ωB97M-V//ωB97X-D3(BJ) gives the product complex of the gas-phase abstraction SiH(N(CH3)2)3 + O → SiH(N(CH2)(CH3))(N(CH3)2)2 + OH (in the S = 1 spin state) (remark: not checked against measurements) an enthalpy at 298 K with respect to the infinitely separated reactants of -76.0 kJ/mol. r2SCAN-D4//ωB97X-D3(BJ) gives the MoI4···N2H4 precursor complex on the gas-phase oxidative-addition pathway to Mo(NH2)2I4 (in the S = 1 spin state) (remark: not checked against measurements) an enthalpy at 298 K with respect to the infinitely separated reactants of -96.8 kJ/mol. ωB97M-V//ωB97X-D3(BJ) predicts that an intermediate of the gas-phase ligand exchange Co(Me-amd)2 + AlCl3 → Co(Me-amd)Cl + Al(Me-amd)Cl2 (quartet, with both the old and the new bonds; Me-amd: N,N'-dimethylacetamidinate) (remark: not checked against measurements) has an enthalpy at 298 K with respect to the infinitely separated reactants of -228.5 kJ/mol. PW6B95-D3(BJ)//ωB97X-D3(BJ) predicts that the entrance complex for the Ir(CO)4 + HCl abstraction channel of the gas-phase Cl + IrH(CO)4 reaction (doublet spin state) (remark: not checked against measurements; strong spin-orbit coupling is left out) has an enthalpy at 298 K with respect to the infinitely separated reactants of -95.5 kJ/mol. PBE0-D3(BJ)//ωB97X-D3(BJ) predicts that the reactant complex of the gas-phase ligand exchange ScCl3 + Si(CH3)3(N(CH3)2) → Sc(N(CH3)2)Cl2 + SiCl(CH3)3 (2S+1 = 1) (remark: not checked against measurements) has an enthalpy at 298 K with respect to the infinitely separated reactants of -169.9 kJ/mol. r2SCAN-D4//ωB97X-D3(BJ) predicts that the encounter complex for gas-phase conversion of Sc(CH3)2Cl and Al(CH3)3 into Sc(CH3)3 and Al(CH3)2Cl by ligand exchange (2S+1 = 1) (remark: not checked against measurements) has an enthalpy at 298 K with respect to the infinitely separated reactants of -182.8 kJ/mol. r2SCAN-D4//ωB97X-D3(BJ) predicts that the product complex of the gas-phase ligand exchange Ni(tmeda)Cl2 + SiH2I2 → Ni(tmeda)ClI + SiH2ClI (triplet; tmeda: tetramethylethylenediamine) (remark: not checked against measurements) has an enthalpy at 298 K with respect to the infinitely separated reactants of -47.2 kJ/mol. PBE0-D3(BJ)//ωB97X-D3(BJ) gives the pre-reaction complex of the gas-phase protolysis TaF5 + CH3C(O)OH → Ta(CH3C(O)O)F4 + HF (2S+1 = 1) (remark: not checked against measurements) an enthalpy at 298 K with respect to the infinitely separated reactants of -118.1 kJ/mol.